DFT results

## InCsSeTe (space group Pmm2)
PBE0 results
computed direct band gap: 1.671 eV

## AlIn₃P₃As (space group P3m1), on the lattice of Ga3AlP3As
DFT (PBEsol) results
remark: doubtful
mean electronic dielectric constant ε∞: 9.849
polarization-averaged long-wavelength refractive index: 3.138

## PdFe₂Ru (space group P4/mmm)
SCAN results
remark: not the ground state
net spin moment: 2.03 μ_B/atom

## TiZrSr₂O₆ (space group P4/mmm)
SevenNet-l3i5 (machine-learned potential) results
incompressibility: 160 GPa

## MoTi₃Si₈ (space group C222), +0.5% biaxial strain in the (001) plane
DFT (PBEsol) results
electronic density of states near the Fermi level (within about 0.4 eV): 0.319 states/eV per atom
total energy per atom referenced to zero strain: 0.632 meV atom⁻¹
average in-plane stress (tensile positive): 1.792 GPa

## NaLiNb2O6 (space group R3), at 1.5 GPa
DFT (PBEsol) results
volume: 11.2 Å3/atom

## ScHfSi (space group P63/mmc)
MACE-MPA-0 (machine-learned potential) results
lowest optical-branch frequency at the BZ center (negative for an imaginary mode): 105.5 cm-1

## Zr3PtS8 (space group R-3m), -3% biaxial strain in the (11-20) plane, other dimensions held
PET-OMat-S (machine-learned potential) results
total energy per atom referenced to zero strain: 12.29 meV atom⁻¹
average in-plane stress (tensile positive): -3.155 GPa

## Ca3Zn4As4 (space group Immm), at 10 GPa
DFT (PBEsol) results
distance from As to its farthest first-shell neighbor: 2.896 angstrom
volumetric strain: -11.41 %

## CsH₂SbO₄ (space group P2₁), -2.25% biaxial strain in the (001) plane, other dimensions held
DFT (PBE) results
total energy per atom referenced to zero strain: 3.487 meV atom⁻¹
average in-plane stress (tensile positive): -1.143 GPa

## Mn₁₁Cr₁₂B₆ (space group Fm3̄m)
DFT (PBE) results
largest on-site spin moment: 2.290 μB

## NiCoRuSi₆ (space group Imm2), -1% biaxial strain in the (001) plane
PET-OMat-S (machine-learned potential) results
volume: 13.7 Å3/atom